At the r2SCAN with HSE06 band edges level, a missing S atom (v_S) in Cu2MgS4Si (space group Pmn2_1, No. 31) (site 2a at 0 0.36 0.89) (remark: further charges may be stable) shows a ZPL position for electron capture by a center of charge +2 of 2.21 eV, a Franck–Condon shift for electron capture at charge +2 of 0.37 eV, a mean phonon energy E_ph for capture of an electron by the +2 charge state of 38 meV, a lower-bound estimate of the Huang–Rhys parameter S for electron trapping in charge state +2 of 9.7, a classical ΔE_b for nonradiative electron capture at charge +2 of 2.26 eV and a luminescence band maximum for radiative capture of an electron by the defect with charge +2 of 1.84 eV.